Computed values

low-density amorphous InGaZnO4 (4.75 g/cm³), In atom (bonded to 5 O; 2.72 Å from the defect) at interstitial H (charge +1; as a hydroxyl; nearest metals In at 2.7 Å, In at 2.8 Å, Zn at 2.9 Å, In at 3.2 Å and In at 3.6 Å) by DFT-r2SCAN (remark: not checked against measurements; a learned potential made the glass; includes a lasting rearrangement of the glass; without the cell's charged background, about 0.2 eV higher per unit of positive charge; with the core hole its sign may differ) => initial-state In 1s core-level binding energy shift relative to the In average in the defect-free film 0.17 eV, initial-state ΔBE(In 1s) vs. the same atom without the defect 0.43 eV